With DFT-HSE06, we obtain for Ti2MoSb [P4/mmm] a calculated E_gap of 0.00 eV.

With GAM, we obtain for Pt substituting for Si in A15 Cr3Si (on 1 of 8 sublattice sites) (remark: doubtful: it includes the strain energy of another functional's geometry) a ΔE_sub of 3.39 eV.

Calculations on CaSnGeP2 [R3m] with LAK yield an onset of the high-absorption region (α ≥ 10/μm) of 0.982 eV, a reflectance R at λ = 589 nm of 42.31 %, an imaginary part of the refractive index at 589 nm of 1.501, an index of refraction n for 193 nm light of 0.647 and an imaginary part of the refractive index at 193 nm of 2.370.

Calculations on Pd substituting for Pt in Sr5PtAg2 [P-1] (on 1 of 4 sublattice sites) with DFT-PBEsol yield a density of electronic states g(E) within roughly 0.4 eV on either side of the Fermi level of 0.593 states/eV per atom.